Simulation summary

LaPtAgSn2 (P4/nmm) | DFT-r2SCAN | single-crystal elastic constant C11: 146 GPa | single-crystal elastic constant C12: 51.5 GPa | single-crystal elastic constant C13: 83.0 GPa | single-crystal elastic constant C33: 131 GPa | single-crystal elastic constant C44: 34.4 GPa | single-crystal elastic constant C66: 31.5 GPa
Ca4Pd2Ag (Cm) | DFT-r2SCAN | resistivity–mean free path product along the worst axis: 36.4 ×10⁻¹⁶ Ω m²
Ac2RhSi3 (Fmmm) | DFT-r2SCAN | DOS at EF with SOC: 0.27 per eV per atom
Ba2Sc2Sn2O (I4/mmm) | DFT-r2SCAN | interband part of Im ε(ω) at a photon energy of 3 eV: 11 | interband part of Im ε(ω) at a photon energy of 5 eV: 6.8
Na2Cu2TiTe4 (C2/m) | r2SCAN+rVV10 | principal component of the electric field gradient at the sodium site: 0.31 ×10²¹ V/m² | (Vxx − Vyy)/Vzz at the Na site: 0.66 | abs(CQ) for Na: 0.788 MHz | highest pure quadrupole resonance frequency of sodium: 0.422 MHz | principal component of the electric field gradient at the copper site: 0.82 ×10²¹ V/m² | (Vxx − Vyy)/Vzz at the Cu site: 0.23
SrLa5In3 (P-62m) | DFT-r2SCAN | modulus of rigidity: 20.7 GPa | modulus of elasticity in tension: 52.8 GPa | Poisson's ratio: 0.28 | mass per unit volume: 6.17 g cm⁻³ | bulk modulus B: 39.2 GPa | universal anisotropy factor AU: 0.23
AgGa2Sn2 (P4/mbm) | DFT-r2SCAN | reflectivity (450 nm): 82 % | reflectivity (550 nm): 80 % | reflectivity (633 nm): 81 % | reflectivity (650 nm): 81 %
C24H10Br2F8N4 (P-1) | r2SCAN+rVV10 | Br 4p electron count per atom (filled states): 4.9 | centroid of the occupied Br 4p PDOS (E_VBM = 0): -2.47 eV | F 2p electron count per atom (filled states): 5.2 | centroid of the occupied F 2p PDOS (E_VBM = 0): -6.38 eV
Nb2PtTe6 (C2/m) | r2SCAN+rVV10 | formation energy from the elements: -0.47 eV atom⁻¹
BaSrRu2Ge2 (P4mm) | DFT-r2SCAN | Ba 5p electron count per atom (filled states): 5.9 | mean energy of the filled barium 5p states measured from the Fermi level: -13.88 eV | Ru 4d electron count per atom (filled states): 7.7 | mean energy of the filled ruthenium 4d states measured from the Fermi level: -2.06 eV | Ge 4s electron count per atom (filled states): 1.5 | mean energy of the filled germanium 4s states measured from the Fermi level: -8.84 eV
SrCo3O6 (C2/m) | r2SCAN+U | modulus of rigidity: 64.6 GPa | modulus of elasticity in tension: 165 GPa | Poisson's ratio: 0.28 | mass per unit volume: 5.03 g cm⁻³ | bulk modulus B: 118 GPa | universal anisotropy factor AU: 2.0
LaScHfIr2 (I-4m2) | DFT-r2SCAN | bare intraband plasma frequency ħω_p: 2.79 eV | lowest of the three principal unscreened plasma energies: 2.47 eV | position of the lowest plasmon resonance: 12.25 eV | solar energy absorption of an opaque layer: 45 % | luminous transmittance of a 10 nm thick film: 25 % | width of the hyperbolic frequency range: 0.00 eV
ordered Sr0.75Ca0.25Br1.5Cl0.5 (C2/m) | r2SCAN+rVV10 | mean atoms-in-molecules (AIM) charge on Sr: 1.61 e | mean atoms-in-molecules (AIM) charge on Ca: 1.57 e | mean atoms-in-molecules (AIM) charge on Br: -0.79 e | mean atoms-in-molecules (AIM) charge on Cl: -0.83 e
α-LiFeO2-type LiInO2 | DFT-r2SCAN | average Bader volume per Li atom: 3.3 Å^3 | average Bader volume per In atom: 11.3 Å^3 | average Bader volume per O atom: 14.5 Å^3
AgV4Se8 (C2/m) | DFT-r2SCAN | V/N: 21.5 Å³/atom
Sr5Zn2Sn5 (C2/m) | DFT-r2SCAN | reflectivity (450 nm): 45 % | reflectivity (550 nm): 48 % | reflectivity (633 nm): 53 % | reflectivity (650 nm): 53 %